First-principles data

Within HISS, a Zn vacancy with added H near the interface of amorphous Al2O3 on ZnO(11-20) (2.3 Å into the ZnO from interface 1) (remark: one site in one model; the same calculation in HSE06 missed its lab check) is found to have a transition level above valence band of ZnO (+2/+1) of 1.09 eV, a transition level above valence band of ZnO (+1/0) of 1.52 eV and a transition level above valence band of ZnO (0/-1) of 1.34 eV.